Formula	Symmetry	System	Functional	Remark	Result
MnAg3S4	I-42m	-	PBEsol+DMFT	-	largest persistent d-electron local moment in the paramagnet 2.222 μB; max. instantaneous d moment 2.759 μB
Fe2Ni12AlGa	I4/mmm	-	PBEsol+DMFT	-	largest persistent d-electron local moment in the paramagnet 2.500 μB; max. instantaneous d moment 2.744 μB
η-Fe$_5$Si$_3$	-	substitutional copper on the iron site (Cu$_\text{Fe}$) (8-fold site), 1 of 20 replaced	PBEsol+DMFT	-	largest persistent d-electron local moment in the paramagnet 1.066 μB; max. instantaneous d moment 1.986 μB
TiZr$_2$Ge$_2$	P4/mbm	-	PBEsol+DMFT	-	largest persistent d-electron local moment in the paramagnet 0.460 μB; max. instantaneous d moment 1.672 μB; mass enhancement m*/m 1.228
VHf$_3$S$_8$	P2/m	-	PBEsol+DMFT	-	largest persistent d-electron local moment in the paramagnet 1.041 μB; max. instantaneous d moment 1.907 μB
FeW$_2$Ta$_3$	P4/mmm	neutral tungsten vacancy (V$_\text{W}$), simulation box of 24 atoms	PBEsol+DMFT	-	largest persistent d-electron local moment in the paramagnet 0.705 μB; max. instantaneous d moment 1.873 μB
Ba2MnO3	C2/c	-	PBEsol+DMFT	not the ground state	largest persistent d-electron local moment in the paramagnet 4.763 μB; max. instantaneous d moment 4.788 μB
Fe5As	Cmmm	(010) surface, 17.8 Å film	PBEsol+DMFT	-	largest persistent d-electron local moment in the paramagnet 2.498 μB; max. instantaneous d moment 2.727 μB
V$_2$Mo$_2$S$_5$Te$_3$	Cm	substitutional selenium on the tellurium site (Se$_\text{Te}$) (site 3 of 3), 1 of 6 replaced	PBEsol+DMFT	-	largest persistent d-electron local moment in the paramagnet 0.392 μB; max. instantaneous d moment 1.898 μB
ScZnVO4	Imma	-	PBEsol+DMFT	-	largest persistent d-electron local moment in the paramagnet 1.918 μB; max. instantaneous d moment 2.136 μB
NiIr$_3$La$_2$P$_4$	P$\bar{4}$m2	neutral antisite phosphorus on the nickel sublattice (P$_\text{Ni}$), simulation box of 40 atoms	PBEsol+DMFT	-	largest persistent d-electron local moment in the paramagnet 0.087 μB; max. instantaneous d moment 1.012 μB
Al$_4$Co$_2$Mn	R$\bar{3}$m	substitutional hafnium on the manganese site (Hf$_\text{Mn}$), 1 of 6 replaced	PBEsol+DMFT	-	largest persistent d-electron local moment in the paramagnet 2.818 μB; max. instantaneous d moment 3.107 μB
ZnAgMn	P4/nmm	(100) facet, 6.9 Å slab	PBEsol+DMFT	-	largest persistent d-electron local moment in the paramagnet 3.323 μB; max. instantaneous d moment 3.507 μB
spinel Cr$_2$HgO$_4$	-	substitutional zinc on the mercury site (Zn$_\text{Hg}$), 1 of 4 replaced	PBEsol+DMFT	-	largest persistent d-electron local moment in the paramagnet 2.935 μB; max. instantaneous d moment 3.068 μB
WFe2Al	P4/mmm	-	PBEsol+DMFT	-	largest persistent d-electron local moment in the paramagnet 0.358 μB; max. instantaneous d moment 1.718 μB
Co2AlSi	Fm-3m	-	PBEsol+DMFT	-	largest persistent d-electron local moment in the paramagnet 0.302 μB; max. instantaneous d moment 1.320 μB; mass enhancement m*/m 1.596
Pd$_2$CrO$_6$	C2/m	free-standing 2D crystal, thickness 1 layer	PBEsol+DMFT	-	largest persistent d-electron local moment in the paramagnet 1.965 μB; max. instantaneous d moment 2.350 μB; mass enhancement m*/m 3.790
RhNdSi$_3$	I4mm	-	PBEsol+DMFT	-	largest persistent d-electron local moment in the paramagnet 0.000 μB; max. instantaneous d moment 1.140 μB; mass enhancement m*/m 1.013
wurtzite MgTe	P6$_3$mc	substitutional chromium on the magnesium site (Cr$_\text{Mg}$), 1 of 18 replaced	PBEsol+DMFT	-	largest persistent d-electron local moment in the paramagnet 4.029 μB; max. instantaneous d moment 4.096 μB
C15 Cr$_2$Ta	-	substitutional lithium on the chromium site (Li$_\text{Cr}$), doped with 25% lithium	PBEsol+DMFT	-	largest persistent d-electron local moment in the paramagnet 0.181 μB; max. instantaneous d moment 1.972 μB
NiB	Cmcm	substitutional antimony on the nickel site (Sb$_\text{Ni}$), 1 of 12 replaced	PBEsol+DMFT	-	largest persistent d-electron local moment in the paramagnet 0.059 μB; max. instantaneous d moment 1.056 μB
Al$_6$Ni$_3$PtCo$_2$	P2/m	(100) facet, 6.1 Å slab	PBEsol+DMFT	-	largest persistent d-electron local moment in the paramagnet 0.390 μB; max. instantaneous d moment 1.436 μB; mass enhancement m*/m 1.438
wolframite-type MoNiO$_4$	-	substitutional calcium on the molybdenum site (Ca$_\text{Mo}$), doped with 12.5% calcium	PBEsol+DMFT	not the ground state	largest persistent d-electron local moment in the paramagnet 1.790 μB; max. instantaneous d moment 1.856 μB
NiPt$_5$	P$\bar{6}$2m	(10$\bar{1}$0) facet, 8.1 Å slab	PBEsol+DMFT	-	largest persistent d-electron local moment in the paramagnet 0.469 μB; max. instantaneous d moment 1.062 μB; mass enhancement m*/m 1.270